First-principles data

wurtzite AlN (P63mc), Mn on Al's site, net spin 4 μB at charge 0 and 5 μB at charge -1
functional: DD-r2SCAN
remark: such values missed their lab check
Eem^vert (e⁻ capture, initial q = 0): 3.12 eV
vertical photoionization energy for electron emission from charge state -1: 4.86 eV
vertical PL energy, valence band hole captured by the defect at q = -1: 1.79 eV
vertical photoionisation energy for hole release from charge state 0: 3.53 eV

3C-SiC, hydrogen interstitial (H(i)), net spin 1 μB at charge 0 and 0 μB at charge -1, in a metastable form at charge 0
functional: HISS
remark: one charge is never the lowest (negative U); such values missed their lab check
Eem^vert (e⁻ capture, initial q = 0): 0.86 eV
vertical photoionization energy for electron emission from charge state -1: 2.06 eV
vertical PL energy, valence band hole captured by the defect at q = -1: 0.70 eV
vertical photoionisation energy for hole release from charge state 0: 1.90 eV

ferroelectric orthorhombic HfO2, nitrogen incorporated on the oxygen sublattice (N(O)), on the O site with 3 Hf neighbours at a mean 2.10 Å, net spin 1 μB at charge 0 and 0 μB at charge -1, in a metastable form at charge -1
functional: hybrid DFT (HSE06)
remark: such energies were too low in their lab check
Eem^vert (e⁻ capture, initial q = 0): 2.54 eV
vertical photoionization energy for electron emission from charge state -1: 4.96 eV
vertical PL energy, valence band hole captured by the defect at q = -1: 1.13 eV
vertical photoionisation energy for hole release from charge state 0: 3.55 eV

ordered Hf0.5Zr0.5O2 (#7), zirconium–oxygen divacancy (Vac(Zr)–Vac(O)), on the O site with 2 Hf + 2 Zr neighbours at a mean 2.19 Å, net spin 0 μB at charge +2 and 1 μB at charge +1, in a metastable form at charge +1
functional: DD-r2SCAN
remark: a lower electronic state was found; such values missed their lab check
Eem^vert (e⁻ capture, initial q = +2): 0.50 eV

Si, nitrogen-carbon pair (N(i)–C(i)), net spin 1 μB at charge 0 and 0 μB at charge -1
functional: DFT (r2SCAN)
remark: such energies were too low in their lab check
Eem^vert (e⁻ capture, initial q = 0): 0.09 eV
vertical photoionization energy for electron emission from charge state -1: 0.23 eV
vertical PL energy, valence band hole captured by the defect at q = -1: 0.54 eV
vertical photoionisation energy for hole release from charge state 0: 0.68 eV

rutile TiO2 (#136), palladium incorporated on the titanium sublattice (Pd(Ti)), net spin 0 μB at charge 0 and 1 μB at charge -1
functional: HISS
remark: depends on the cell's size; such values missed their lab check
Eem^vert (e⁻ capture, initial q = 0): 0.82 eV
vertical photoionization energy for electron emission from charge state -1: 3.10 eV

hexagonal La2O3 (#164), carbon incorporated on the oxygen sublattice (C(O)), net spin 1 μB at charge +1 and 2 μB at charge 0, in a metastable form at charge 0
functional: hybrid DFT (HSE06)
remark: one charge is never the lowest (negative U); the host also self-traps holes; such energies were too low in their lab check
vertical PL energy, valence band hole captured by the defect at q = 0: 3.27 eV

C (Fd-3m), Al on C's site next to a vacancy of C, net spin 1 μB at charge -2 and 0 μB at charge -3
functional: HISS
remark: an unsure charge correction; such values missed their lab check
Eem^vert (e⁻ capture, initial q = -2): 1.85 eV
vertical photoionization energy for electron emission from charge state -3: 2.20 eV
vertical PL energy, valence band hole captured by the defect at q = -3: 3.82 eV
vertical photoionisation energy for hole release from charge state -2: 4.17 eV

low quartz (SiO2), hydrogen-nitrogen pair (H(i)–N(O)), net spin 1 μB at charge +1 and 0 μB at charge 0
functional: HISS
remark: such values missed their lab check
Eem^vert (e⁻ capture, initial q = +1): 5.58 eV
vertical photoionization energy for electron emission from charge state 0: 8.53 eV
vertical PL energy, valence band hole captured by the defect at q = 0: 0.44 eV
vertical photoionisation energy for hole release from charge state +1: 3.39 eV

monoclinic ZrO2 (#14), titanium incorporated on the zirconium sublattice (Ti(Zr)), net spin 1 μB at charge -1 and 2 μB at charge -2
functional: HISS
remark: the host also self-traps holes; such values missed their lab check
vertical PL energy, valence band hole captured by the defect at q = -2: 4.68 eV

β-Ga2O3, vacancy-calcium pair (Vac(O)–Ca(Ga)), on the O site with 3 Ga neighbours at a mean 1.91 Å and the Ga site with 6 O neighbours at a mean 2.00 Å, net spin 1 μB at charge +2 and 0 μB at charge +1, in a metastable form at charge +2
functional: hybrid DFT (HSE06)
remark: such energies were too low in their lab check
Eem^vert (e⁻ capture, initial q = +2): 2.66 eV